Computed values

monoclinic InAl4BiSb4 (Cm, #8) was studied in r2SCAN (remark: without LO-TO splitting), where its highest optical phonon frequency at Γ equals 315 cm^-1.
monoclinic Ag2CuAl (P2/m, #10) was studied in PBEsol, where its volume per atom equals 15.0 Å³/atom.
orthorhombic TiAgB (Cmcm, #63) (biaxial ε_∥ = +2.4%, (100) plane) was studied in r2SCAN, where its volume per atom equals 12.9 Å³/atom.
Within HSE06, orthorhombic MgCd2S2Se (Imm2, #44) (pressurized to 3 GPa) is found to have a lowest Γ-point phonon frequency excluding acoustic modes (imaginary reported as negative) of 48.66 cm^-1.